Calculated properties

GGA-PBEsol gives a La_Y center in YBr (yttrium monobromide) (space group P3̄m1) (x_La = 25%) a density of states within about 0.4 eV of the Fermi energy of 1.027 states/eV per atom. GGA-PBE predicts that a Zn_Li center in SnPt₂Li (space group P6₃/mmc) (site fraction 1/8) has a density of states within about 0.4 eV of the Fermi energy of 0.445 states/eV per atom. GGA-PBE gives FeMnKAs₂ (space group Cmme) a density of states within about 0.4 eV of the Fermi energy of 0.616 states/eV per atom, a spin polarisation near the Fermi level of -31.82 % and a largest atomic spin magnetic moment of 1.797 Bohr magnetons. GFN1-xTB (tight binding) predicts that an In_C center in Ge₅C (space group I4̄m2) (site fraction 1/5) has a density of states within about 0.4 eV of the Fermi energy of 0.145 states/eV per atom. r²SCAN predicts that a Ni_Co center in CoMoTi (space group Ima2) (site fraction 1/8) has a density of states within about 0.4 eV of the Fermi energy of 0.979 states/eV per atom. PBE+D3 gives a Nᵢ[0] center in Al₃AuLa (space group I4mm) (25 atoms per supercell) a density of states within about 0.4 eV of the Fermi energy of 0.337 states/eV per atom. r²SCAN predicts that Nb2WCN2 (space group P3m1) has a density of states within about 0.4 eV of the Fermi energy of 0.150 states/eV per atom. DFT-LDA predicts that BiInNi₃ (space group P6̄m2) has a density of states within about 0.4 eV of the Fermi energy of 0.716 states/eV per atom. SCAN predicts that Ir₃PtGe₂Si₂ (space group Pm) has a density of states within about 0.4 eV of the Fermi energy of 0.270 states/eV per atom. PBE+SOC gives NiPd₂PtSi₄ (space group P4mm) (biaxially strained by -2.4% in the (001) plane) a density of states within about 0.4 eV of the Fermi energy of 0.256 states/eV per atom. DFT-LDA gives a Se_N center (site 2 of 4) in HfTi₄CN₄ (space group R3m) (x_Se = 25%) a density of states within about 0.4 eV of the Fermi energy of 0.435 states/eV per atom. r²SCAN predicts that a Sc_Hf center in L12 Rh₃Hf (site fraction 1/8) has a density of states within about 0.4 eV of the Fermi energy of 0.826 states/eV per atom. optB88-vdW predicts that a V_Ge[0] center in GePb₂ (space group I4̄m2) (30 atoms per supercell) has a density of states within about 0.4 eV of the Fermi energy of 0.405 states/eV per atom. r²SCAN predicts that a Bᵢ[0] center in Ru₂ThB₂ (space group Fddd) (30 atoms per supercell) has a density of states within about 0.4 eV of the Fermi energy of 0.370 states/eV per atom. LAK predicts that BaPd2As2 (space group P4/mmm) has a density of states within about 0.4 eV of the Fermi energy of 0.434 states/eV per atom. r2SCAN+rVV10 predicts that an In_Nb center (site 2 of 2) in ordered NbW₀.₅Mo₀.₅S₄ (space group Pmm2) (site fraction 1/4) (remark: doubtful: the cells may differ in a second way, such as a distortion that only some of them made, so their differences needn't come from the stated change) has a density of states within about 0.4 eV of the Fermi energy of 0.215 states/eV per atom.